First-principles data

[r²SCAN+rVV10] Rb3CeTb2S6 (C2/m): net moment without the 4f moments of Tb = 1 μB per formula unit, magnetisation without the 4f moments of Tb = 0.035 T